Crystal  Space group  Case  Functional  Remark  Result
NbRuSi  P-62m  on the lattice of HfRuSi  SCAN  -  electronic DOS in a window of about ±0.2 eV centered on the Fermi energy 0.894 states/eV per atom
cubic Ba2IrScO6  Fm-3m  -  DFT-r2SCAN  -  electronic DOS in a window of about ±0.2 eV centered on the Fermi energy 0.284 states/eV per atom; spin polarization near the Fermi level -99.59 %; shear modulus (VRH average) 91.90 GPa; Young's modulus (Voigt–Reuss–Hill average) 232.2 GPa; stiffness matrix element C11 299.9 GPa; stiffness matrix element C12 95.46 GPa
tetragonal Mn2Al  I4/mmm  (110) biaxial strain, ε = -0.5%  DFT-r2SCAN  -  electronic DOS in a window of about ±0.2 eV centered on the Fermi energy 0.917 states/eV per atom; average v_F 2.280 10⁵ m/s; E_strained − E_unstrained 0.804 meV atom⁻¹; mean in-plane stress (negative in compression) -2.373 GPa
simple cubic elemental antimony  -  -  r²SCAN+rVV10  -  electronic DOS in a window of about ±0.2 eV centered on the Fermi energy 0.470 states/eV per atom; average v_F 16.20 10⁵ m/s
cubic Co7Au  Fm-3m  in the Co7Cu lattice  DFT-PBEsol  -  electronic DOS in a window of about ±0.2 eV centered on the Fermi energy 1.085 states/eV per atom; spin polarization near the Fermi level -74.54 %; shear modulus (VRH average) 130.8 GPa; Young's modulus (Voigt–Reuss–Hill average) 344.3 GPa; stiffness matrix element C44 198.3 GPa; maximum atom-resolved spin moment 1.595 μB
trigonal VPd4Si5  P3m1  -  DFT-r2SCAN  -  electronic DOS in a window of about ±0.2 eV centered on the Fermi energy 0.453 states/eV per atom
Pd5S  C2/m  -  DFT-r2SCAN  -  electronic DOS in a window of about ±0.2 eV centered on the Fermi energy 0.770 states/eV per atom; shear modulus (VRH average) 36.74 GPa; Young's modulus (Voigt–Reuss–Hill average) 102.3 GPa; ν (Hill average) 0.392; v_L (polycrystal) 4.435 km/s; polycrystalline transverse sound velocity 1.871 km/s
orthorhombic copper germanium sulphide  Imm2  under 2.5 GPa  DFT-r2SCAN  -  electronic DOS in a window of about ±0.2 eV centered on the Fermi energy 0.051 states/eV per atom
orthorhombic Pt3Ni3Cd2  Pmmm  -  DFT-PBEsol  -  electronic DOS in a window of about ±0.2 eV centered on the Fermi energy 0.951 states/eV per atom; spin polarization near the Fermi level -32.46 %; shear modulus (VRH average) 64.97 GPa; Young's modulus (Voigt–Reuss–Hill average) 175.4 GPa; maximum atom-resolved spin moment 0.532 μB; ν (Hill average) 0.350
rhombohedral HfV2C2  R-3m  -  MS-PBEl  -  electronic DOS in a window of about ±0.2 eV centered on the Fermi energy 0.365 states/eV per atom
B2 lead monosulfide  -  under 6 GPa  r²SCAN+D3(BJ)  doubtful  electronic DOS in a window of about ±0.2 eV centered on the Fermi energy 0.320 states/eV per atom
tetragonal Co2Pt2PdNi  P4mm  -  PBEsol+SOC  -  electronic DOS in a window of about ±0.2 eV centered on the Fermi energy 1.143 states/eV per atom; maximum atom-resolved spin moment 1.874 μB; maximum on-site orbital magnetic moment (absolute value) 0.093 μB
AuSnSb  F-43m  -  DFT-PBEsol  doubtful  electronic DOS in a window of about ±0.2 eV centered on the Fermi energy 0.344 states/eV per atom
trigonal ZrWSe2Te2  P-3m1  -  DFT (LDA)  -  electronic DOS in a window of about ±0.2 eV centered on the Fermi energy 0.519 states/eV per atom
Y3Ni2Hg3  P-62m  -  DFT-PBEsol  -  electronic DOS in a window of about ±0.2 eV centered on the Fermi energy 0.629 states/eV per atom
VPt2SSe5  Cm  -  v2-sregTM  -  electronic DOS in a window of about ±0.2 eV centered on the Fermi energy 0.190 states/eV per atom; spin polarization near the Fermi level 56.49 %; maximum atom-resolved spin moment 1.197 μB
K2HgSnS2Te2  Fmm2  -  DFT-PBEsol  -  electronic DOS in a window of about ±0.2 eV centered on the Fermi energy 0.118 states/eV per atom
monoclinic Ta2NbW2V4  C2/m  in the Ta2NbW2Mo4 lattice  DFT-r2SCAN  -  electronic DOS in a window of about ±0.2 eV centered on the Fermi energy 1.326 states/eV per atom
Ca2Pt4AgSb3  P-4m2  -  r²SCAN+rVV10  doubtful  electronic DOS in a window of about ±0.2 eV centered on the Fermi energy 0.382 states/eV per atom
Zn8Si  I4/mmm  -  DFT-PBEsol  doubtful: the k-mesh, or the interpolation on it, may be too coarse  electronic DOS in a window of about ±0.2 eV centered on the Fermi energy 0.273 states/eV per atom
monoclinic PdCoNi2B4  Pm  -  DFT (LDA)  -  electronic DOS in a window of about ±0.2 eV centered on the Fermi energy 0.521 states/eV per atom
monoclinic La2Mn2CGa2  C2/m  -  DFT-r2SCAN  -  electronic DOS in a window of about ±0.2 eV centered on the Fermi energy 0.697 states/eV per atom; spin polarization near the Fermi level -16.88 %; maximum atom-resolved spin moment 2.760 μB
VMnIrRh  Pmmm  +4.5% biaxial strain in the (001) plane  DFT (LDA)  -  electronic DOS in a window of about ±0.2 eV centered on the Fermi energy 0.898 states/eV per atom; average v_F 4.110 10⁵ m/s; spin polarization near the Fermi level -16.00 %; maximum atom-resolved spin moment 1.784 μB; magneto-crystalline anisotropy energy per atom (positive values indicate an easy axis) -0.183 meV atom⁻¹; element-resolved orbital moment for the most magnetic element 0.023 μB
trigonal Ta5NbC3  P31m  -  DFT-r2SCAN  -  electronic DOS in a window of about ±0.2 eV centered on the Fermi energy 0.241 states/eV per atom
trigonal Hf2ZrSe3Te3  P3m1  -  DFT (LDA)  -  electronic DOS in a window of about ±0.2 eV centered on the Fermi energy 0.223 states/eV per atom
tetragonal Cu3CS4  I-42m  under uniaxial strain of +1% in the [001] direction, other dimensions fixed  DFT-r2SCAN  doubtful: the average over energy may be far from the value at the Fermi level itself, and can even change the other way  electronic DOS in a window of about ±0.2 eV centered on the Fermi energy 0.633 states/eV per atom
trigonal CoNiCuAl2  P3m1  under 12 GPa  HLE17  -  electronic DOS in a window of about ±0.2 eV centered on the Fermi energy 0.494 states/eV per atom
TiRh7  Fm-3m  -2% biaxial strain in the (110) plane  DFT-PBEsol  doubtful: the k-mesh, or the interpolation on it, may be too coarse  electronic DOS in a window of about ±0.2 eV centered on the Fermi energy 0.832 states/eV per atom
orthorhombic Mo3Pt3Co2  Pmm2  shear strain of +4.5% between the [001] and [100] directions  rMS-RPBEl  -  electronic DOS in a window of about ±0.2 eV centered on the Fermi energy 0.807 states/eV per atom; spin polarization near the Fermi level -15.71 %; maximum atom-resolved spin moment 1.706 μB
VZnGa  P63/mmc  at 6 GPa  OFR2  -  electronic DOS in a window of about ±0.2 eV centered on the Fermi energy 0.582 states/eV per atom; spin polarization near the Fermi level 40.02 %; maximum atom-resolved spin moment 1.066 μB
tetragonal PtNiCu3Al5  P4mm  -  DFT-PBEsol  -  electronic DOS in a window of about ±0.2 eV centered on the Fermi energy 0.228 states/eV per atom
trigonal WSnS2Se2  P-3m1  -  DFT-PBEsol  -  electronic DOS in a window of about ±0.2 eV centered on the Fermi energy 0.257 states/eV per atom